Computed values

formula  symmetry  system  theory  remark  specific surface energy [J/m2]
tetragonal Fe3Ni4(107)  I4/mmm  -  r²SCAN  -  2.28
La3PI3  I4132  (110) surface  r²SCAN  -  0.43
cubic TiVTc2(110)  Fm-3m  -  r²SCAN  -  2.91
tetragonal Ca2CoGe2O7(001)  P-42_1m  -  r²SCAN  -  0.99
Sr16CrSi7O32  P1  (001) surface  r²SCAN  -  0.96
4H(a)-TaSe2(0001)  -  -  r2SCAN+D4  -  0.15
hexagonal Ni3N(11-22)  P6_322  spin polarization neglected  r²SCAN  -  1.84
monoclinic CuMg5O6(131)  C2/m  -  r2SCAN+U+rVV10  -  1.21
orthorhombic TaV2C(021)  Cmcm  -  r2SCAN+rVV10  -  3.25
monoclinic Y5Nb2O12(001)  C2/m  -  r²SCAN  may be polar  1.27
orthorhombic SrZn2As2(201)  Pnma  -  r²SCAN  -  0.65
orthorhombic Gd2Te5(010)  Cmcm  -  r²SCAN  -  0.05
trigonal Na3BrCl2(10-12)  P-3m1  -  r²SCAN  -  0.18
monoclinic Pd16B3(11-1)  C2/c  -  RPBE  -  1.26
BiIn2GaS6  P21/m  (20-1) surface  r2SCAN+rVV10  -  0.36
tetragonal Cu2HgSnTe4(112)  I-42m  -  r2SCAN+rVV10  -  0.45
CaB4  P4/mbm  (101) surface  LDA  -  2.36
tetragonal SrAgSn3(100)  I4mm  -  r2SCAN+rVV10  -  0.62
monoclinic Ta2NiSi2(20-1)  C2/m  spin polarization neglected  r²SCAN  -  2.29
cubic V6MnGa(111)  Pm-3  -  r²SCAN  -  2.81
triclinic Sr2FeN2(110)  P-1  -  r²SCAN  -  0.94
tetragonal Y2BeC2(105)  I4/mmm  -  r2SCAN+rVV10  -  1.65
tetragonal NaIrGe(001)  P4/nmm  -  r²SCAN  -  0.26
rhombohedral Sc2GeTe(10-17)  R-3m  -  r²SCAN  -  0.80